DFT results

the second transition state in the aqueous cleavage of the V-O bond of VO(OH)2-OVO(OH)2 (a cluster model of V2O5) by F⁻, 3 further explicit waters, etchant at 1 mol/L, a path on which the metal first binds the new group; at this point: V-O breaks | ωB97M-V/SMD//B3LYP-D4 (remark: the vibrations don't confirm a saddle) | intrinsic atomic orbital charge on the central V: 1.44 e | intrinsic atomic orbital charge on the leaving O: -0.70 e